DFT results

Q: What does PBE give for rhombohedral BaTiO3 (R3m)?
A: The total-energy difference E − E_P4mm is -2.91 meV/atom.

Q: What does MS2 give for KNbO3 (Amm2, orthorhombic)?
A: The total-energy difference E − E_P4mm is -1.36 meV/atom.

Task: estimate the PBEsol result for cubic perovskite PbTiO3 (optimized from Pm-3m input geometry).
Answer: total-energy difference E − E_P4mm 15.92 meV/atom

Task: estimate the rSCAN result for Sr2PbTiO6 (I4/m, tetragonal) (remark: doubtful: it includes the strain energy of another functional's geometry).
Answer: total-energy difference E − E_P4mm -54.90 meV/atom

Task: estimate the PBE result for ordered BaZr0.5Ti0.5O3 (P4mm, tetragonal) (starting from the monoclinic Cm structure).
Answer: total-energy difference E − E_P4mm 0.04 meV/atom

Q: What does PET-OMAD-S (machine-learned potential) give for WTeO6 (Fm-3m, cubic)?
A: The total-energy difference E − E_P4mm is -17.14 meV/atom.